Calculated properties

crystal  symmetry  system  method  remark  E_surf [J m⁻²]
(110) Al2AgV surface  P4/mmm, #123  film thickness 9.7 Å  HSE12s  doubtful: it includes the strain energy of another functional's geometry  1.6
(11-20) VTaHfC2 surface  R3m, #160  film thickness 9.3 Å  r2SCAN+D3(BJ)-ATM  -  3.5
(110) ordered InSe0.5S0.5 surface  Pmn21, #31  film thickness 3.8 Å  PBEsol+D3(BJ)  doubtful: it includes the strain energy of another functional's geometry  0.5
Ti3Ni5  P4/mmm  (110) surface, 6.5 Å film  WC  doubtful: it includes the strain energy of another functional's geometry  2.3
(100) Al2ZnPtY surface  I4mm, #107  film thickness 6.1 Å  PBEsol  -  1.5
(100) RhZrMg surface  P4/nmm, #129  film thickness 9.7 Å  PET-OMAD-S (machine-learned potential)  -  1.8
(10-10) InAu2La surface  P63/mmc, #194  film thickness 12.5 Å  AM05  doubtful: it includes the strain energy of another functional's geometry  1.3
(010) AuSr2N surface  P21/m, #11  film thickness 7.8 Å  PET-OMat-S (machine-learned potential)  -  0.4
(110) Au5YLa4 surface  P4/mmm, #123  film thickness 5.2 Å  PET-OMAD-S (machine-learned potential)  -  0.7
(010) InPt2Sr2 surface  C2/c, #15  film thickness 11.9 Å  PBEsol  -  1.0
(10-10) Al3Co2Ti3 surface  P-62m, #189  film thickness 5.8 Å  WC  doubtful: it includes the strain energy of another functional's geometry  2.6
KAl2NbO6  C2/c  (001) surface, 11.3 Å film  r2SCAN  doubtful: it includes the strain energy of another functional's geometry  1.2